β-Ga2O3 (C2/m), Mn on Ga's site, on the 4i site with 6 O neighbours at a mean 2.00 Å by r2SCAN with HSE06 band edges (remark: this method missed its lab check) → most positive thermodynamically stable charge state 1 e, lowest stable charge state -1 e
the aqueous cleavage of the Sn-O bond of Sn(CH3)(OH)2-OSn(OH)2CH3 (a cluster model of a tin-oxo resist) by F⁻, 3 further explicit waters, etchant at 1 mol/L, a path on which the metal first binds the new group by B3LYP-D4/C-PCM (remark: this method missed its lab check; the metal has fewer neighbors than in many solids, so may react far more easily than its film; the metal may hold too few waters; ωB97M-V's barriers on metals are below measured ones; forms with a further bridge, which can be much lower, were left out) → Gibbs free energy increase at 25 °C between the two points that define the ωB97M-V barrier 34.1 kJ/mol
reaction Al(acac)(CH3)* → Al(CH3)* + acac* on Rh(211), acac: acetylacetonate by r2SCAN+rVV10//rev-vdW-DF2 (remark: this method puts whole depositions too far uphill; the slab's lower magnetic state isn't used) → energy change of the surface reaction, each species adsorbed on its own 0.56 eV
antiparallel PtS2 homobilayer switching from AbC AcB to AbC BaC stacking by interlayer sliding, compressed along the stacking direction at 1 GPa, stacking written bottom first, anions in caps by rev-vdW-DF2 (remark: the same calculation in r2SCAN+rVV10 missed its lab check; sensitive to the choice of valence shells) → shear domain wall thickness in the FK model 2.54 nm